{"formula": "Mg2Ni3B", "sg": "#166", "xc": "r2SCAN", "elastic tensor component C33 [GPa]": 285.3, "elastic tensor component C44 [GPa]": 63.52, "intraband plasma frequency ωp (isotropic average) [eV]": 4.055, "intraband plasma frequency ωp (E ∥ ab) [eV]": 3.050, "unscreened plasma frequency along c [eV]": 5.544, "orientation-averaged ρλ product [10⁻¹⁶ Ω m²]": 13.40}
{"formula": "TaNbC", "sg": "#156", "xc": "PBEsol", "elastic tensor component C33 [GPa]": 483.8, "elastic tensor component C44 [GPa]": 107.4, "intraband plasma frequency ωp (isotropic average) [eV]": 2.999, "intraband plasma frequency ωp (E ∥ ab) [eV]": 2.904, "unscreened plasma frequency along c [eV]": 3.181, "orientation-averaged ρλ product [10⁻¹⁶ Ω m²]": 26.95}
{"formula": "ordered Ta0.75Nb0.25C", "sg": "#123", "xc": "r2SCAN", "elastic tensor component C33 [GPa]": 752.1, "elastic tensor component C44 [GPa]": 183.8, "Hill-averaged Poisson ratio": 0.230, "polycrystalline longitudinal elastic wave velocity vl [km s⁻¹]": 7.006, "aggregate shear-wave velocity VS [km s⁻¹]": 4.148, "Debye temperature ΘD from the average sound velocity [K]": 612.5}
{"formula": "ordered Mg0.5Zn0.5Te", "sg": "#115", "case": "biaxially strained by -1.5% in the (001) plane", "xc": "PBEsol", "elastic tensor component C33 [GPa]": 65.90, "elastic tensor component C44 [GPa]": 19.59, "E(ε) − E(0) [meV atom⁻¹]": 2.527, "Hill-averaged Poisson ratio": 0.345, "polycrystalline longitudinal elastic wave velocity vl [km s⁻¹]": 3.744, "aggregate shear-wave velocity VS [km s⁻¹]": 1.822}